In the lab, unstrained LaAlO3 (perovskite, R-3c) shows a band gap of 5.6 eV.
Q: What does GW (G0W0 from PBE) give for cubic lanthanum aluminate ((001) in-plane biaxial strain of +1.5%)?
A: The calculated E_g (direct) is 4.734 eV.

Q: What does LDA give for MnFeNi6 in Cmmm (+3% biaxial strain in the (001) plane)?
A: The magnetic moment per atom is 1.2 μB per atom.

Q: What does LDA give for monoclinic Al2GaB2N5 in Cm, no. 8 (remark: doubtful)?
A: The m_h* (harmonic average over directions) is 0.828 m_e.

Q: What does GFN1-xTB (tight binding) give for Mo2S3Se in R3m (-1% biaxial strain in the (0001) plane) (remark: doubtful: it relaxed to a cell whose proportions differ from the given one's by over 8%)?
A: The E_strained − E_unstrained is 2.061 meV atom⁻¹ and the mean in-plane stress (negative in compression) is -1.846 GPa.